InGaZnO4 (amorphous), Zn atom (bonded to 4 O; 3.26 Å from the defect) at interstitial H (charge -1; as H on metal; nearest metals Ga at 1.6 Å, Ga at 2.1 Å, Zn at 3.3 Å, In at 3.3 Å and Ga at 3.3 Å) by r²SCAN (remark: such values missed their lab check; a learned potential made the glass; usually not the lowest form at this charge) -> ⁶⁷Zn quadrupole coupling constant (C_Q) -18.7 MHz, asymmetry parameter η of the electric field gradient tensor 0.61